Compound & Space group & Case & Theory & Remark & Result \\
\hline
tetragonal RhCu2Al3 & No. 123 & - & r2SCAN-L & - & V/N 13.1 Å³/atom \\
trigonal CdZn3S2Se2 & No. 156 & - & HSE06 hybrid DFT & - & theoretical Eg^dir 2.421 eV \\
hexagonal ZrAuGa & No. 194 & - & DFT (PBEsol) & - & enthalpy of formation -0.64 eV per atom \\
rhombohedral MgCd2Sn2Se5 & No. 160 & - & rMS-RPBEl & - & density of electronic states g(E) within roughly 0.2 eV on either side of the Fermi level 0.029 states/eV per atom \\
monoclinic Y2InSbTe6 & No. 8 & - & DFT-LDA & - & V/N 31.9 Å³/atom \\
Fr2Li2Hg2Te3Se & C2 & - & vdW-DF-cx & doubtful: it includes the strain energy of another functional's geometry & enthalpy of formation -0.79 eV per atom \\
rhombohedral Li4AgI5 & No. 160 & - & r2SCAN meta-GGA & - & V/N 33.5 Å³/atom \\
orthorhombic Cs2AgF3 & No. 71 & - & PET-MAD-S 1.6 (machine-learned potential) & - & lowest zone-center optical phonon frequency (negative if imaginary) -103.0 cm⁻¹ \\
orthorhombic GaTaO4 & No. 30 & - & MACE-MPA-0 (machine-learned potential) & - & max. Γ phonon freq. (computed cell) 827.7 cm⁻¹ \\
rhombohedral Hf2InN & No. 160 & - & DFT (PBEsol) & - & intraband plasma frequency ωp (E ∥ c) 3.059 eV; ρ × λ (directional average) 17.16 10⁻¹⁶ Ω m²; ab-plane ρ × λ 15.44 10⁻¹⁶ Ω m²; ρ0λ along c 22.10 10⁻¹⁶ Ω m²; relative energy vs. the P63/mmc polymorph 15.47 meV per atom; ν (Hill average) 0.239 \\
monoclinic CaGeP2O8 & No. 12 & - & WC & doubtful: it includes the strain energy of another functional's geometry & enthalpy of formation -2.33 eV per atom \\
monoclinic AuAlS2 & No. 13 & +2.25% axial strain in the [001] direction & PET-OMat-S+D3(BJ) (machine-learned potential) & - & V/N 18.7 Å³/atom \\
tetragonal RbAgZnO2 & No. 107 & - & r2SCAN meta-GGA & - & V/N 18.7 Å³/atom \\
tetragonal BeSe & No. 136 & - & PET-OMAD-S (machine-learned potential) & - & Hill shear modulus 39.38 GPa; VRH Young's modulus 100.3 GPa; elastic stiffness constant C11 118.2 GPa; elastic stiffness constant C12 49.87 GPa; elastic stiffness constant C13 43.54 GPa; elastic stiffness constant C33 154.9 GPa \\
tetragonal RuPtAl2 & No. 123 & - & HSE06 hybrid DFT & - & V/N 13.5 Å³/atom \\
cubic TiPdNiIn & No. 216 & - & DFT (PBEsol) & - & elastic stiffness constant C44 62.91 GPa; ν (Hill average) 0.401; longitudinal wave velocity of the polycrystalline aggregate 4.807 km/s; polycrystalline transverse sound velocity 1.951 km/s; Debye temperature from elastic wave velocities 266.6 K \\